Calculated properties

When a randomly mixed alloy of ZnSn$_{0.875}$Ge$_{0.125}$P$_{2}$ (I-42d) is calculated with HSE06, the calculated bandgap bowing coefficient b is 0.65 eV. We ran HSE06 on a randomly mixed alloy of CdSi(As$_{0.893}$P$_{0.107}$)$_{2}$ (I-42d) and found that its calculated bandgap bowing coefficient b is 0.19 eV.